DFT results

| Compound | Symmetry | System | Theory | Remark | Result |
|---|---|---|---|---|---|
| InAgAuPd | I-4m2 | -3.6% biaxial strain parallel to (100), zero out-of-plane strain | GGA-PBEsol | without LO-TO splitting | top optical phonon 207 cm⁻¹ |
| ordered Si0.5Ge0.5 | P-6m2 | - | PET-OMAD-S (machine-learned potential) | - | transverse speed of sound in a polycrystal 3.427 km/s; elastic Debye temperature 408.9 K |
| GeSiC | Imm2 | -1.5% strain applied along the [100] axis | r²SCAN | - | longest distance from C to its first shell of neighbours 2.043 Å; mean transverse strain 0.286 % |
| AgAuS | P21/m | +2% biaxial strain in the (100) plane | rVV10 | without LO-TO splitting | top optical phonon 292 cm⁻¹ |
| AgAl | Pmma | - | GGA-PBEsol | - | density of states within about 0.4 eV of the Fermi level 0.218 states/eV per atom; shear modulus (Hill average) 38.76 GPa; Young's modulus (Hill average) 103.5 GPa; Poisson's ratio (Hill average) 0.335; longitudinal speed of sound in a polycrystal 4.740 km/s; transverse speed of sound in a polycrystal 2.362 km/s |
| sodium cyanide phase III | - | - | GGA-PBEsol | - | volume 15.7 Å³ per atom |
| Bi3Sn2Ag | Cc | - | PET-MAD-S 1.6 (machine-learned potential) | - | volume 37.6 Å³ per atom |
| BaMg2SbBi | P3m1 | - | PET-OMAD-S (machine-learned potential) | without LO-TO splitting | top optical phonon 225 cm⁻¹ |
| HfZrS2Se2 | Cm | - | HSE06+D3 | - | volume 24.4 Å³ per atom |
| Ni2Si3 | P6_3/mmc | - | GGA-PBEsol | without LO-TO splitting | top optical phonon 381 cm⁻¹ |
| zinc-blende magnesium telluride | - | +6.75% [001]/[110] shear strain | r²SCAN | - | lowest optical phonon at the zone centre (negative if imaginary) 234.9 cm⁻¹; mean electronic relative permittivity 4.983; long-wavelength refractive index (mean over directions) 2.232 |
| Al2SrC2 | P-3m1 | - | PBEsol on HSE06 bands with spin–orbit coupling | - | electron mobility at 300 K (mean over directions) 182.5 cm²/(V s); electron mobility at 300 K (in the basal plane) 226.1 cm²/(V s); electron mobility at 300 K (along c) 95.44 cm²/(V s); electron mobility at 300 K (in the strained plane, on average) 226.1 cm²/(V s); electron mobility at 300 K (normal to the strained plane) 95.44 cm²/(V s); hole mobility at 300 K (mean over directions) 58.38 cm²/(V s) |